4H-SiC, Ir dopant on a C site (IrC), 4H, C(k) site, q = +1, defect concentration 1×10²⁰ cm⁻³, free-carrier scattering neglected by r2SCAN + T-matrix and Boltzmann transport (remark: this method missed its lab check on dopants that give free carriers) => mode-averaged phonon scattering rate at 2 THz due solely to defect-induced mass disorder 4.9 ns⁻¹, mode-averaged phonon scattering rate at 3 THz due solely to defect-induced mass disorder 64 ns⁻¹, mode-averaged phonon scattering rate at 4 THz due solely to defect-induced mass disorder 810 ns⁻¹, mode-averaged phonon scattering rate at 6 THz due solely to defect-induced mass disorder 140 ns⁻¹, mode-averaged phonon scattering rate at 8 THz due solely to defect-induced mass disorder 63 ns⁻¹, mode-averaged phonon scattering rate at 12 THz due solely to defect-induced mass disorder 80 ns⁻¹